Computed values

formula  space group  system  method  remark  result
InGaZnO4 (amorphous, low density, 5.53 g/cm³)  -  In atom (neighbours O at 2.09, 2.10, 2.13 and 2.18 Å; nearest metal In at 3.04 Å; 2.18 Å from the defect) at an O vacancy (charge +1; the missing O was bonded to 4 In; nearest metals In at 2.2 Å, In at 2.3 Å, In at 2.5 Å, In at 2.5 Å and Ga at 3.5 Å)  HSE06 on r2SCAN geometries  a learned potential made the glass; this form is never the stable one in HSE06  net s spin on the atom (in its PAW sphere) 0.066 electrons; net p spin on the atom (in its PAW sphere) 0.028 electrons; net d spin on the atom (in its PAW sphere) 0.009 electrons
the gas-phase ion-pair formation e⁻ + Sn(NHMe)(NEtMe) → Sn(NHMe)⁻ + NEtMe⁺ (rearranged) + e⁻  -  -  PBE0-D3(BJ)//ωB97X-D3(BJ)  not checked against measurements  thermochemical threshold energy at 0 K 7.16 eV
H-terminated Si(100)-(2×1) (initially one H per dimer atom) with 6.8 H atoms per nm² replaced by F  -  recoil ejection of SiF from the surface, kick along the outward normal to the group SiF as a whole, which has 3 Si-Si bonds to the surface and whose Si lies 1.51 Å below the highest atom, 1.18 nm² cell at 0 K, one trajectory after a recoil of 8.461 eV  r2SCAN molecular dynamics  -  largest displacement in the slab (as the SiF comes clear) 1.33 Å
a-In–Ga–Zn–O with cation ratio In:Ga:Zn = 4:1:1  -  hydroxyl's H at interstitial H (charge -1; with two electrons trapped on metals)  LAK on r2SCAN geometries  such values missed their lab check, which had only other elements; a learned potential made the glass; some sites may ionize in a larger cell; some sites aren't minima in HSE06; some sites include a lasting rearrangement of the glass; most sites are probably less stable than at charge +1  size of the quadrupole coupling C_Q of ²H (mean over the 4 sites where its O is bonded to 3 In) 0.248 MHz; size of the quadrupole coupling C_Q of ²H (mean over the 3 sites where its O is bonded to 1 In and 1 Ga) 0.262 MHz
MnP-type NiSi  -  Ni vacancy neighboring Pt at the Ni position, in the lowest form on its migration path  r²SCAN  a rival form or path lies close; not checked against measurements  lowest principal value of the elastic dipole (positive if it expands the crystal) 3.0 eV; middle principal value of the elastic dipole (positive if it expands the crystal) 3.9 eV; highest principal value of the elastic dipole (positive if it expands the crystal) 4.8 eV
freestanding (100)-oriented cubic Fm-3m ZrO2 thin film with a thickness of 8 cation layers  -  bare, held to its symmetry  r2SCAN+rVV10  not checked against measurements; keeps its phase only while its symmetry is held  surface stress along the cell's 5.08 Å edge (positive if tensile) -6.58 N/m; surface stress perpendicular to the cell's 5.08 Å edge (positive if tensile) -1.01 N/m; magnitude of the shear surface stress along the cell's 5.08 Å edge 0.00 N/m
Ir(CH2CHCH2)(CO)3 + O → Ir(CH2CHCH2)(CO)2 + CO2 reaction with all species adsorbed on Ir(211)  -  -  optB88-vdW//rev-vdW-DF2  this method puts whole depositions too far uphill  reaction energy (each species adsorbed separately) -1.15 eV
wurtzite GaN  P6_3mc  Ag at the Ga position, net spin 3 μB at charge +1 and 2 μB at charge 0  HSE  -  transition level above valence band (+1/0) 0.67 eV; transition level below conduction band (+1/0) 2.55 eV